DFT results

r2SCAN meta-GGA gives NiRhZn2 [Fm-3m] a closest Ni–Zn contact distance of 2.53 angstrom and a closest Rh–Zn contact distance of 2.53 angstrom.
r2SCAN meta-GGA gives RbLi4Zn3F12 [Im-3] a closest Zn–F contact distance of 1.91 angstrom, a closest Li–F contact distance of 2.03 angstrom and a closest Rb–F contact distance of 2.79 angstrom.
r2SCAN meta-GGA gives orthorhombic CmRhIr [Imma] a shortest Ir–Ir bond length of 2.67 angstrom, a shortest Rh–Rh bond length of 2.67 angstrom and a Cm–Rh nearest-neighbor distance of 3.13 angstrom.
r2SCAN meta-GGA predicts that LuZn12 [I4/mmm] has a shortest Zn–Zn bond length of 2.54 angstrom and a closest Lu–Zn contact distance of 3.07 angstrom.
r2SCAN meta-GGA gives monoclinic Ni3Ru2Pt4 [C2/m] a closest Ni–Ru contact distance of 2.57 angstrom, a closest Ni–Pt contact distance of 2.60 angstrom and a shortest Pt–Pt bond length of 2.67 angstrom.
r2SCAN meta-GGA gives Fe2IrAl3 [P4/mmm] a closest Fe–Al contact distance of 2.55 angstrom and a closest Ir–Al contact distance of 2.58 angstrom.
r2SCAN meta-GGA predicts that PdTi5S10 [P-1] has a closest Ti–S contact distance of 2.39 angstrom and a closest Pd–S contact distance of 2.49 angstrom.
r2SCAN meta-GGA predicts that monoclinic Li3DyBi2S6 [C2/m] has a closest Li–S contact distance of 2.71 angstrom, a closest Dy–S contact distance of 2.75 angstrom and a closest Bi–S contact distance of 2.80 angstrom.
r2SCAN meta-GGA predicts that rhombohedral NaTl2SbO6 [R3] has a closest Sb–O contact distance of 1.99 angstrom, a closest Tl–O contact distance of 2.17 angstrom and a closest Na–O contact distance of 2.27 angstrom.
r2SCAN+rVV10 predicts that BN2H7 [Pbcn] has a closest N–H contact distance of 1.02 angstrom and a closest B–H contact distance of 1.21 angstrom.
r2SCAN meta-GGA gives tetragonal LaNb2Ir2 [I4/mmm] a closest Nb–Ir contact distance of 2.58 angstrom and a closest La–Ir contact distance of 3.45 angstrom.
r2SCAN meta-GGA predicts that rhombohedral ordered Hf0.8Zr0.2 [R-3m] has a shortest Hf–Hf bond length of 3.15 angstrom and a shortest Zr–Zr bond length of 3.17 angstrom.
r2SCAN meta-GGA gives orthorhombic Ir6ZnAl5 [Cmmm] a closest Ir–Al contact distance of 2.57 angstrom and a closest Ir–Zn contact distance of 2.60 angstrom.
r2SCAN meta-GGA predicts that monoclinic CuAl2O4 [Cm] has a closest Al–O contact distance of 1.80 angstrom and a closest Cu–O contact distance of 1.89 angstrom.
r2SCAN+U gives trigonal RbMnPuBr6 [P-31c] a closest Mn–Br contact distance of 2.72 angstrom, a closest Pu–Br contact distance of 2.89 angstrom and a closest Rb–Br contact distance of 3.45 angstrom.
r2SCAN meta-GGA gives tetragonal MgZrNi2 [P4/mmm] a closest Zr–Ni contact distance of 2.68 angstrom and a closest Mg–Ni contact distance of 2.77 angstrom.